Calculated properties

According to r²SCAN+rVV10//rev-vdW-DF2, CH3CHCH2(a) → CH3CHCH(a) + H(a) on Ti5Si3(0001)-Si/Ti (remark: not checked against measurements; run without spin, with rev-vdW-DF2's change with spin added; the program warned about an electronic state) has a ΔE_rxn (species adsorbed separately) of -1.21 eV.

According to PBEsol on r²SCAN+rVV10 geometries, Si_Hf at the 180° domain wall on (010) in polar orthorhombic Hf0.5Zr0.5O2 (space group Pca2_1) (same tetragonal pattern either side, aligned polar layers, cations layer-ordered with planes alternating along c, biaxial strain of -1% across the polar axis, charge state 0, defect position (0, 0, 0) relative to the non-polar parent cell, one defect per 53 Å² of wall) (remark: not checked against measurements) has an abs(E_domain 1 − E_domain 2) of the defect of 0.000 eV.

According to HSE06, a bismuth-for-aluminum substitution in α-aluminum(III) oxide (charge -1, spin 1/2, about C3 symmetry, nucleus: Al with 6 O at 1.80 to 1.99 Å, 3.92 Å from the atom with the most spin, mean of 3 alike) (remark: the isotropic part lacks core polarization) has a ²⁷Al isotropic hyperfine coupling constant of 4.17 MHz and an axial part b of the aluminum-27 hyperfine interaction (A∥ = A_iso + 2b) of 0.51 MHz.

According to r²SCAN + T-matrix and Boltzmann transport, a tungsten-for-silicon substitution in 4H-carborundum (space group P63mc, No. 186) (4H polytype, quasi-cubic (k) Si site, charge state +1, 1 unpaired electron, no free-carrier scattering, 1×10²⁰ cm⁻³, 300 K, RTA) (remark: this method missed its lab check on dopants that give free carriers; the defect's scattering is probably a little low; leaves out scattering by the defect's spin or reorientation; rough, as its electronic state depends on the k-points) has an upper cutoff frequency for 50% of the cumulative phonon thermal conductivity of 5.2 THz and a cutoff phonon mean free path for 50% accumulation of κ_lat of 100 nm.

At the PBEsol level, N diffusion along the Σ7 (21-30)[0001] symmetric tilt grain boundary in hcp Ru (remark: the same calculation in r2SCAN missed its lab check) shows a substitutional nitrogen energy relative to the most stable nitrogen state there of 0.85 eV and a relative stability of the N interstitial (energy above the lowest-energy N state there) of 0.00 eV.

At the r²SCAN ΔSCF on r²SCAN+rVV10 geometries level, an In atom (in CH3In; bonded to C, and to Cl and Si of the surface) of reacted InMe3 (split into CH3ClIn (with Cl from the slab, on Si) and C2H6 (with no bond to the surface)) on Cl:Si0.5Ge0.5(100)-(2×1) with both atoms of every dimer singly Cl-terminated (surface concentration Γ = 0.82 nm⁻²) (remark: not checked against measurements; one random arrangement of the alloy; other products may be lower) shows an In 3d5/2 binding energy shift relative to In bonded to 3 C in gas-phase trimethylindium of -0.23 eV, an In 3d5/2 initial-state shift vs. In bonded to 3 C in gas-phase InMe3 of 1.79 eV and an indium 3d5/2 core-level shift, final-state component, relative to In bonded to 3 C in gaseous trimethylindium (TMIn) of -2.02 eV.

At the HSE06 + one-dimensional multiphonon theory level, a nickel-for-zinc substitution in sphalerite (zinc monosulfide) (spin-polarized, total moment 2 μB at charge state 0 and 1 μB at charge state -1) (remark: other routes probably dominate; such values missed their lab check badly, and real capture can be far faster) shows an electron capture cross section by direct multiphonon emission at 300 K for the defect in charge state 0 of 9.4e-24 cm², an electron capture cross section by direct multiphonon emission at 450 K for the defect in charge state 0 of 2.9e-22 cm², an electron capture coefficient Cn at 300 K by direct multiphonon capture, initial charge state 0 of 2.5e-16 cm³/s and an apparent activation energy for thermally activated electron capture, from σn(T) near 300 K, capture at charge 0 of 0.21 eV.

At the DD-PBE0 on HSE06 geometries level, a substitutional nitrogen impurity adjacent to a germanium vacancy in diamond-cubic germanium (space group Fd-3m, No. 227) (at the measured lattice, charge -2, spin 1/2, about Cs symmetry, nucleus: Ge with 4 Ge at 2.45 to 2.47 Å, 4.32 Å from the atom with the most spin, mean of 2 alike) (remark: probably depends on the cell's size; sensitive to the k-mesh; the isotropic part lacks core polarization) shows an isotropic ⁷³Ge hyperfine constant of -4.22 MHz and a b(⁷³Ge) (hyperfine tensor with A∥ = a + 2b) of -0.96 MHz.

At the rev-vdW-DF2 level, the reaction CH3I* → CH3* + I* on Si-terminated ZrSi2(021) (axes c < a < b) shows a TS C···I distance (bond cleavage) of 2.78 angstrom, a magnitude of the TS imaginary frequency with the slab atoms held fixed of 274 cm⁻¹, a net charge on the adsorbate at the saddle point (Bader partitioning) of -0.44 e and a ZPE correction to Ea,fwd of -0.08 eV.

At the rev-vdW-DF2 level, the reaction cyclo[CH(SiCl3)CHCHCHCH]* → cyclo[CH(SiCl2)CHCHCHCH]* + Cl* on Mo/Si-terminated tetragonal MoSi2(110) (remark: this method missed its lab check; the barrier may be far too high, as the path may not begin at the reactant's lowest pose; DFT didn't follow the whole path; the saddle is mainly another motion than the bond's breaking) shows an intrinsic activation energy of the surface step, from the adsorbed reactant of 0.40 eV and an ETS − E(gas-phase reactant) of -1.42 eV.

At the RPBE ΔSCF on r²SCAN+rVV10 geometries level, a Cl atom (in Cl3Si; bonded to Si, and to Pd of the surface) of reacted SiHCl3 (split into Cl3Si (on Pd) and H (on Pd)) on Pd(111) (clean surface) (surface concentration Γ = 0.95 nm⁻²) (remark: not checked against measurements; other products may be lower) shows a BE(Cl 2p3/2) + Φ(adsorbate-free surface) − BE(Cl 2p3/2, Cl bonded to Si in SiHCl3 gas) of -3.20 eV.

According to PBEsol ΔSCF on r²SCAN+rVV10 geometries, an O atom (in C2H7OSn; bonded to H and Sn; accepting an H bond from O, donating an H bond to O) of the adsorbed product of the step O-SnMe3* + H2O → O-SnMe2(OH)* + CH4 (earlier: SnMe4 binds at O-H and loses Me as CH4) on a-InGaZnO4 with OH coverage of 6.9 nm⁻² (surface concentration Γ = 0.86 nm⁻²) (remark: its lab check passed, but had no case like this; one small patch, and a learned potential made the glass; the surface is metastable, as it has a lower form; the product may have lower forms) has a BE(O 1s) relative to E_vac of the surface prior to adsorption (single-line experimental calibration) of 536.08 eV and an oxygen 1s core-electron binding energy shift (ΔCEBE) from the same level in the substrate of 1.44 eV.

At the r²SCAN level, the 48 Zn atoms in amorphous In-Ga-Zn oxide (In:Ga:Zn = 1:1:4) (defect-free, quenched sample 6) (remark: not checked against measurements; a learned potential made the glass) shows a standard deviation of per-atom Zn 1s binding-energy shifts in the initial-state approximation of 0.25 eV, a minimum initial-state Zn 1s binding energy shift relative to the mean of -0.57 eV and a maximum initial-state Zn 1s binding-energy shift relative to the mean over these atoms of 0.43 eV.

At the HSE06 level, an Si-for-Ga substitution at a Ga dangling bond with three N back-bonds near the interface of SiO2 on polar Al0.25Ga0.75N surfaces (depth 0.5 Å in Al0.25Ga0.75N from interface 1 between metal-polar (0001) Al0.25Ga0.75N and SiO2) (remark: one site in one model; a nearby site is lower; a lower state of another sort isn't counted; this method missed its lab check) shows a +2/+1 CTL relative to the Al0.25Ga0.75N VBM of 2.03 eV.

At the RPBE//rev-vdW-DF2 level, the reaction Cu(dmap)2* → Cu(dmap)* + dmap* on Al-terminated θ-CuAl2(001) precovered with 10.9 O per nm² (1.83 nm² cell, dmap: 1-dimethylamino-2-propoxide) (remark: the layer has a lower arrangement that the search missed; the surface itself rearranges; the layer rearranges into a higher form than its reference, and a lower one may exist) shows an ETS − E(gas-phase reactant) of -0.95 eV.

According to LAK on r²SCAN geometries, an In atom (bonded to 5 O; 3.33 Å from the defect) at an O vacancy (charge +2; the missing O was bonded to 2 In, 1 Ga and 1 Zn; nearest metals Zn at 2.0 Å, Ga at 2.5 Å, In at 2.6 Å, In at 2.7 Å and Ga at 2.8 Å) in amorphous In-Ga-Zn-O (In:Ga:Zn = 2:1:2) (remark: such values missed their lab check, which had only other elements; a learned potential made the glass) has an indium-115 quadrupolar coupling C_Q of 132 MHz.

At the r²SCAN + SOC level, LiIr3 (space group Imm2) (remark: not checked against measurements) shows a ρ₀λ product along a (constant mean free path approximation) of 5.85 ×10⁻¹⁶ Ω m², a b-axis ρ₀λ figure of merit in the constant-mean-free-path approximation of 12.1 ×10⁻¹⁶ Ω m², a product of bulk resistivity and electron mean free path for current along c, with constant mean free path of 9.96 ×10⁻¹⁶ Ω m² and a (ρ₀λ)_avg, average over transport directions, constant mean free path of 8.48 ×10⁻¹⁶ Ω m².

At the HSE06 level, an O vacancy near the interface of Al2O3/SiO2 on Si(001) (2.6 Å into the amorphous SiO2 from interface 4, the lower (001) face of Si against SiO2, at a site bonded to 2 Si) (remark: one site in one model) shows a total spin magnetic moment (q = 0) of 0.00 μB and a R_min(Si-Si) across the vacancy (charge 0) of 2.35 angstrom.

At the binary-encounter-Bethe (BEB) theory on G0W0 levels//ωB97X-D3(BJ) level, gaseous WO(OMe) (name: methoxooxotungsten) (remark: not checked against measurements) shows a maximum total electron-impact ionization cross section of 12.0 Å² and an electron energy at the ionization cross section maximum of 78 eV.

According to HSE06 on r²SCAN geometries, a Ga atom (with a share of the trapped electrons; neighbours O at 1.84, 1.94, 2.06 and 2.21 Å; nearest metal In at 2.69 Å; 1.7 Å from the defect) at an O vacancy holding one H (charge -1; as H on metal; the missing O was bonded to 3 In and 1 Ga; nearest metals Ga at 1.7 Å, In at 2.0 Å, In at 2.4 Å, In at 2.7 Å and In at 2.9 Å) in amorphous In-Ga oxide (In:Ga = 1:1) (remark: such values missed their lab check; a learned potential made the glass; the structure isn't a minimum in HSE06; it may ionize in a larger cell; metals trap two of the electrons, and in HSE06 such forms are almost never as stable as charge +1) has a ⁷¹Ga C_Q of 22.2 MHz and a ηQ of 0.85.

According to r²SCAN ΔSCF on r²SCAN+rVV10 geometries, a C atom (bonded to 2 H, O and C; one of 4 alike) of intact adsorbed Si(OEt)4 on bare TiN(100) (coverage 0.86 per nm²) (remark: not checked against measurements) has an initial-state part of the C 1s shift (relative to C bonded to 2 H, O and C in gaseous Si(OEt)4, after adding the adsorbate-free surface's work function) of 0.28 eV.

At the r²SCAN level, MgZnO2(Pmc21):Nb_Mg 6.25%, 1.3×10²¹ cm⁻³ (chemically ordered alloy, periodic neutral impurities, r2SCAN lattice of the undoped host, spin-orbit coupling neglected) (remark: not checked against measurements; one dopant per cell can't show mixed charge states) shows a no. of mobile electrons per dopant atom of 1.

At the B3LYP-D4/C-PCM level, the transition state in the aqueous oxidation of the Ge-H bond of Ge(GeH3)3-H (a cluster model of germanium) by H2SO5 (3 further explicit waters, etchant at 1 mol/L, its parts already together, one-step oxidation; at this point: Ge-O forms, H-O forms, Ge-H breaks and O-O breaks) shows a length of the Ge–H bond to the leaving group of 1.628 angstrom, an imaginary-mode frequency νi (magnitude) of 770 cm⁻¹, an incipient Ge–O bond length of 3.045 angstrom and a bond angle between the attacking and departing groups of 10 degrees.

At the r²SCAN+rVV10 level, the reaction O-H* + PCl3 → O-PCl2* + HCl (first ligand exchange) on monoclinic HfO2(-111) bearing 2.3 terminal OH and 2.3 bridging OH per nm² (hydroxylated) (simulation box cross-sectional area: 1.31 nm2) shows a ZPE contribution to the adsorption energy of the intact reactant of 0.02 eV and a change in zero-point energy from isolated reactants to isolated products of -0.10 eV.

According to r²SCAN ΔSCF, an In atom (neighbours O at 2.11, 2.16, 2.17 and 2.21 Å; H at 1.77 Å; nearest metal Zn at 2.98 Å; 1.77 Å from the defect) at an O vacancy holding two H (charge 0; as two H on metals; the missing O was bonded to 1 In and 2 Zn; nearest metals Zn at 1.9 Å, In at 2.1 Å, Zn at 2.1 Å, Zn at 2.8 Å and Zn at 3.0 Å) in amorphous In-Ga-Zn-O (In:Ga:Zn = 5:1:6) (remark: not checked against measurements; a learned potential made the glass; includes a lasting rearrangement of the glass) has an In 3d binding energy relative to the average for indium in the defect-free film of -0.03 eV.

According to r²SCAN, an interstitial phosphorus atom in Ni3Si (trinickel silicide) (space group Pm-3m, No. 221) (ground-state configuration, P adjacent to 6 Ni and 2 Si) (remark: rough, from a coarse k-mesh) has a relaxation volume of 20.6 Å^3.

According to PBEsol ΔSCF on r²SCAN+rVV10 geometries, a surface Zn atom (bonded to 4 O, and to O of the adsorbate; 1.1 Å below the adsorbate-free surface's top heavy atom; one of 2 alike) beside the adsorbed product of the step OH* + EtOH → OEt* + H2O on hydroxylated (0001) slab of wurtzite ZnO (bridging OH: 5.6 nm⁻²) (surface concentration Γ = 0.92 nm⁻²) (remark: the slab has an unscreened polarization field; the slab's own field lowers the top's lines by roughly 0.2 eV against the substrate's; its calibration, in a metal, may not carry over; the product may have lower forms) has a BE(Zn 2p3/2) relative to E_vac of the surface prior to adsorption (single-line experimental calibration) of 1024.39 eV.

At the r²SCAN level, vacancy-mediated sodium diffusion in Al (aluminium) (space group Fm-3m, No. 225) (substitutional on the Al site, paired with V_Al) shows a Na magnetic moment at the saddle point of 0 μB, a relaxation volume at the saddle point of 10.0 Å^3 and a shortest Na-Al interatomic distance at the saddle point of 2.83 angstrom.

According to r²SCAN+rVV10, a C atom (in C9H17N2Zr; bonded to H, 2 C and Zr; one of 5 alike) of the adsorbed product of the step O-H* + ZrCp(NMe2)3 → O-Zr(C5H5)(NMe2)2* + HNMe2 on (111) facet of In2O3 in the bixbyite structure, hydroxylated to 3.4 bridging OH per nm² (surface concentration Γ = 0.56 nm⁻²) (remark: the product may have lower forms) has a bonded C–H distance of 1.08 angstrom, a smallest bonded C–C distance of 1.41 angstrom, a largest bonded C–C distance of 1.42 angstrom, a bonded C–Zr distance of 2.62 angstrom and a z − z(top heavy atom of the adsorbate-free surface) of 4.0 angstrom.

At the r²SCAN with half a core hole level, an O atom (of a hydroxyl; neighbours Ga at 1.90 Å (which has 5 O), In at 2.09 Å (6 O); H at 0.983 Å; 0.98 Å from the defect) at interstitial H (charge +1; as a hydroxyl; nearest metals Ga at 2.5 Å, Ga at 2.6 Å, Ga at 2.6 Å, Zn at 2.7 Å and In at 2.8 Å) in amorphous In-Ga-Zn-O (In:Ga:Zn = 2:3:1) (remark: such values missed their lab check; a learned potential made the glass) shows a change in oxygen K-edge X-ray absorption onset energy from that of the same atom without the defect of 2.38 eV and an O K-edge absorption centroid shift relative to the same atom without the defect of 1.79 eV.

According to LC-ωPBE-D3(BJ)/SMD//B3LYP-D4, the aqueous cleavage of the Si-O bond of Si(OH)3-OAl(OH)3⁻ (a cluster model of a silicate of Al) by F⁻ (3 extra explicit H2O, [etchant] = 1 M, associative alternative to the lowest pathway found) (remark: this method missed its lab check; continuum solvation is poor at so high a charge; the metal has fewer neighbors than in many solids, so may react far more easily than its film; the metal may hold too few waters; forms with a further bridge, which can be much lower, were left out) has an activation free energy at 25 °C (largest rise from the reactants or any earlier minimum) of 108.9 kJ/mol.

At the r²SCAN on r²SCAN+rVV10 geometries level, the reaction Si-O + HCl → Si-Cl + H-O of one molecule with one Si-O bond in amorphous Si40O70 (SiOₓ, x = 1.75) (for a representative 1.62 Å Si–O bond, attacked Si coordinated by 3 O and 1 Si, leaving O by 2 Si, Si–O–Si angle 156°) (remark: the same calculation in r2SCAN+rVV10 missed its lab check on reaction energies; the glass is a bond-switching model) shows a product-state energy with the free molecule plus empty glass as the zero of energy (negative = more stable) of 1.26 eV.